DFT results

| Formula | Symmetry | Functional | Result |
|---|---|---|---|
| Na<sub>3</sub>ReO<sub>4</sub>(OH)<sub>2</sub> | P2<sub>1</sub>/m, monoclinic | r²SCAN + SOC | SOC-induced valence-band spin splitting 0.00 meV; k-linear spin-splitting coefficient of the valence band 0.00 eV Å; CB spin splitting 0.00 meV; conduction-band spin-splitting coefficient α 0.00 eV Å |
| K<sub>2</sub>AlHF<sub>4</sub> | P4/mmm, tetragonal | r²SCAN + SOC | SOC-induced valence-band spin splitting 0.00 meV; k-linear spin-splitting coefficient of the valence band 0.00 eV Å; CB spin splitting 0.00 meV; conduction-band spin-splitting coefficient α 0.00 eV Å |
| C<sub>8</sub>H<sub>6</sub>S<sub>2</sub> | P2<sub>1</sub>/c, monoclinic | r²SCAN + SOC | SOC-induced valence-band spin splitting 0.00 meV; k-linear spin-splitting coefficient of the valence band 0.00 eV Å; CB spin splitting 0.00 meV; conduction-band spin-splitting coefficient α 0.00 eV Å |
| inverse spinel MgGa<sub>2</sub>O<sub>4</sub> | Imma, orthorhombic | r²SCAN + SOC | SOC-induced valence-band spin splitting 0.00 meV; k-linear spin-splitting coefficient of the valence band 0.00 eV Å; CB spin splitting 0.00 meV; conduction-band spin-splitting coefficient α 0.00 eV Å |
| RbLiSr<sub>2</sub>Br<sub>6</sub> | R3, rhombohedral | r²SCAN + SOC | SOC-induced valence-band spin splitting 0.00 meV; CB spin splitting 0.00 meV |
| C10H11ClO2 | P-1 | r²SCAN + SOC | SOC-induced valence-band spin splitting 0.00 meV; k-linear spin-splitting coefficient of the valence band 0.00 eV Å; CB spin splitting 0.00 meV; conduction-band spin-splitting coefficient α 0.00 eV Å |
| K<sub>2</sub>Mg(CO<sub>3</sub>)<sub>2</sub>·4H<sub>2</sub>O | P2<sub>1</sub>/c, monoclinic | r²SCAN + SOC | SOC-induced valence-band spin splitting 0.00 meV; k-linear spin-splitting coefficient of the valence band 0.00 eV Å; CB spin splitting 0.00 meV; conduction-band spin-splitting coefficient α 0.00 eV Å |
| C<sub>16</sub>H<sub>10</sub>F<sub>2</sub>O<sub>3</sub> | P-1, triclinic | r²SCAN + SOC | SOC-induced valence-band spin splitting 0.00 meV; k-linear spin-splitting coefficient of the valence band 0.00 eV Å; CB spin splitting 0.00 meV; conduction-band spin-splitting coefficient α 0.00 eV Å |
| C<sub>20</sub>H<sub>14</sub>Br<sub>2</sub> | P2<sub>1</sub>/c, monoclinic | r²SCAN + SOC | SOC-induced valence-band spin splitting 0.00 meV; k-linear spin-splitting coefficient of the valence band 0.00 eV Å; CB spin splitting 0.00 meV; conduction-band spin-splitting coefficient α 0.00 eV Å |
| HfZr<sub>2</sub>N<sub>4</sub> | Cmcm, orthorhombic | r²SCAN + SOC | SOC-induced valence-band spin splitting 0.00 meV; k-linear spin-splitting coefficient of the valence band 0.00 eV Å; CB spin splitting 0.00 meV; conduction-band spin-splitting coefficient α 0.00 eV Å |
| LiHgRhF<sub>6</sub> | P-31c, trigonal | r²SCAN + SOC | SOC-induced valence-band spin splitting 0.00 meV; k-linear spin-splitting coefficient of the valence band 0.00 eV Å; CB spin splitting 0.00 meV; conduction-band spin-splitting coefficient α 0.00 eV Å |
| AgBiOF<sub>2</sub> | Cmcm, orthorhombic | r²SCAN + SOC | SOC-induced valence-band spin splitting 0.00 meV; k-linear spin-splitting coefficient of the valence band 0.00 eV Å; CB spin splitting 0.00 meV; conduction-band spin-splitting coefficient α 0.00 eV Å |
| C<sub>12</sub>H<sub>12</sub>N<sub>2</sub>O<sub>5</sub> | P-1, triclinic | r²SCAN + SOC | SOC-induced valence-band spin splitting 0.00 meV; k-linear spin-splitting coefficient of the valence band 0.00 eV Å; CB spin splitting 0.00 meV; conduction-band spin-splitting coefficient α 0.00 eV Å |
| Rb<sub>3</sub>GaF<sub>6</sub> | P2<sub>1</sub>/c, monoclinic | r²SCAN + SOC | SOC-induced valence-band spin splitting 0.00 meV; k-linear spin-splitting coefficient of the valence band 0.00 eV Å; CB spin splitting 0.00 meV; conduction-band spin-splitting coefficient α 0.00 eV Å |
| TaP<sub>4</sub>S<sub>4</sub>Cl<sub>5</sub> | P-1, triclinic | r²SCAN + SOC | SOC-induced valence-band spin splitting 0.00 meV; k-linear spin-splitting coefficient of the valence band 0.00 eV Å; CB spin splitting 0.00 meV; conduction-band spin-splitting coefficient α 0.00 eV Å |
| Na2Se6Sr2U | C2/m | r²SCAN + SOC | SOC-induced valence-band spin splitting 0.00 meV; k-linear spin-splitting coefficient of the valence band 0.00 eV Å; CB spin splitting 0.00 meV; conduction-band spin-splitting coefficient α 0.00 eV Å |
| C16H24B2P2 | P-1 | r²SCAN + SOC | SOC-induced valence-band spin splitting 0.00 meV; k-linear spin-splitting coefficient of the valence band 0.00 eV Å; CB spin splitting 0.00 meV; conduction-band spin-splitting coefficient α 0.00 eV Å |
| Ba<sub>2</sub>Bi<sub>2</sub>O<sub>2</sub>S<sub>3</sub> | C2/m, monoclinic | r²SCAN + SOC | SOC-induced valence-band spin splitting 0.00 meV; k-linear spin-splitting coefficient of the valence band 0.00 eV Å; CB spin splitting 0.00 meV; conduction-band spin-splitting coefficient α 0.00 eV Å |
| C<sub>38</sub>H<sub>34</sub>N<sub>6</sub>O<sub>2</sub> | P-1, triclinic | r²SCAN + SOC | SOC-induced valence-band spin splitting 0.00 meV; k-linear spin-splitting coefficient of the valence band 0.00 eV Å; CB spin splitting 0.00 meV; conduction-band spin-splitting coefficient α 0.00 eV Å |
| C2H5LiS | P21/c | r²SCAN + SOC | SOC-induced valence-band spin splitting 0.00 meV; k-linear spin-splitting coefficient of the valence band 0.00 eV Å; CB spin splitting 0.00 meV; conduction-band spin-splitting coefficient α 0.00 eV Å |
| Sr<sub>3</sub>PbSe<sub>4</sub> | Pmmm, orthorhombic | r²SCAN + SOC | SOC-induced valence-band spin splitting 0.00 meV; k-linear spin-splitting coefficient of the valence band 0.00 eV Å; CB spin splitting 0.00 meV; conduction-band spin-splitting coefficient α 0.00 eV Å |
| Ge | Pbcm | r²SCAN + SOC | SOC-induced valence-band spin splitting 0.00 meV; k-linear spin-splitting coefficient of the valence band 0.00 eV Å; CB spin splitting 0.00 meV; conduction-band spin-splitting coefficient α 0.00 eV Å |
| Ba<sub>2</sub>TaMoN<sub>5</sub> | Cmc2<sub>1</sub>, orthorhombic | r²SCAN + SOC | SOC-induced valence-band spin splitting 43 meV; CB spin splitting 15 meV; conduction-band spin-splitting coefficient α 0.35 eV Å |
| Rb<sub>5</sub>Cl<sub>2</sub>F<sub>3</sub> | C2/m, monoclinic | r²SCAN + SOC | SOC-induced valence-band spin splitting 0.00 meV; k-linear spin-splitting coefficient of the valence band 0.00 eV Å; CB spin splitting 0.00 meV; conduction-band spin-splitting coefficient α 0.00 eV Å |
| Rb<sub>4</sub>KBr<sub>5</sub> | Immm, orthorhombic | r²SCAN + SOC | SOC-induced valence-band spin splitting 0.00 meV; k-linear spin-splitting coefficient of the valence band 0.00 eV Å; CB spin splitting 0.00 meV; conduction-band spin-splitting coefficient α 0.00 eV Å |
| K4CdZnGe2 | C2/m | r²SCAN + SOC | SOC-induced valence-band spin splitting 0.00 meV; k-linear spin-splitting coefficient of the valence band 0.00 eV Å; CB spin splitting 0.00 meV; conduction-band spin-splitting coefficient α 0.00 eV Å |
| BaY<sub>2</sub>Te<sub>4</sub> | Cmcm, orthorhombic | r²SCAN + SOC | SOC-induced valence-band spin splitting 0.00 meV; k-linear spin-splitting coefficient of the valence band 0.00 eV Å; CB spin splitting 0.00 meV; conduction-band spin-splitting coefficient α 0.00 eV Å |
| CaPdF4 | I4/mcm | r²SCAN + SOC | SOC-induced valence-band spin splitting 0.00 meV; k-linear spin-splitting coefficient of the valence band 0.00 eV Å; CB spin splitting 0.00 meV; conduction-band spin-splitting coefficient α 0.00 eV Å |
| C6H5ClN6 | Pc | r²SCAN + SOC | SOC-induced valence-band spin splitting 0.00 meV; CB spin splitting 0.00 meV |
| Hg<sub>2</sub>BrF<sub>2</sub> | P-1, triclinic | r²SCAN + SOC | SOC-induced valence-band spin splitting 0.00 meV; k-linear spin-splitting coefficient of the valence band 0.00 eV Å; CB spin splitting 0.00 meV; conduction-band spin-splitting coefficient α 0.00 eV Å |
| ScSeO4 | Pc | r²SCAN + SOC | SOC-induced valence-band spin splitting 0.00 meV; CB spin splitting 0.00 meV |
| MgPtO<sub>3</sub> | Cmcm, orthorhombic | r²SCAN + SOC | SOC-induced valence-band spin splitting 0.00 meV; k-linear spin-splitting coefficient of the valence band 0.00 eV Å; CB spin splitting 0.00 meV; conduction-band spin-splitting coefficient α 0.00 eV Å |